We ran PBEsol on tetragonal ZrAlC (P4/nmm) and found that its E<sub>form</sub> is -0.6 eV per atom.
We ran PBEsol on TaRe (Pm-3m) and found that its E<sub>form</sub> is -0.4 eV per atom.
We ran PET-MAD-S 1.6 (machine-learned potential) on K2Na2Mg3ZnP4 (Fmm2) and found that its E<sub>form</sub> is -0.7 eV per atom.
When rhombohedral Hg<sub>6</sub>MgS<sub>2</sub>Se<sub>5</sub> (R3m) is calculated with vdW-DF2, the E<sub>form</sub> is -0.2 eV per atom.
We ran RPA@r2SCAN on CuAu-ordered Ga<sub>0.5</sub>Al<sub>0.5</sub>N and found that its E<sub>form</sub> is -1.1 eV per atom.
We ran PBEsol on AgSr2LaSe4 (P2/m) and found that its E<sub>form</sub> is -1.6 eV per atom.
When Ca2ScRuO6 (Fm-3m) is calculated with PBEsol (remark: not the ground state; doubtful), the E<sub>form</sub> is -2.5 eV per atom.
When tetragonal YPd<sub>5</sub>Si (P4/mmm) is calculated with LDA+SOC (remark: doubtful: it includes the strain energy of another functional's geometry), the E<sub>form</sub> is -0.8 eV per atom.
We ran r²SCAN on cubic CaLaCuGa (F-43m) and found that its E<sub>form</sub> is -0.3 eV per atom.
When rhombohedral CsTlBr<sub>2</sub> (R-3m) is calculated with PET-OMAD-S (machine-learned potential), the E<sub>form</sub> is -1.4 eV per atom.
When tetragonal MgNi<sub>2</sub>B<sub>2</sub> (I4/mmm) is calculated with MACE-MPA-0 (machine-learned potential), the E<sub>form</sub> is -0.3 eV per atom.
When hexagonal BaCaOSe (P6<sub>3</sub>mc) is calculated with SevenNet-0 (machine-learned potential), the E<sub>form</sub> is -2.3 eV per atom.
When CsRbLi2S2 (P4mm) is calculated with r2SCAN+D3(BJ)-ATM, the E<sub>form</sub> is -1.5 eV per atom.
We ran SevenNet-l3i5 (machine-learned potential) on rhombohedral CaZnPH (R-3m) and found that its E<sub>form</sub> is -0.7 eV per atom.
We ran r2SCAN+rVV10 on tetragonal PdPtNi<sub>2</sub>GeSi (P4mm) and found that its E<sub>form</sub> is -0.6 eV per atom.
We ran PBEsol on tetragonal RuRhAl<sub>2</sub> (P4/mmm) and found that its E<sub>form</sub> is -0.9 eV per atom.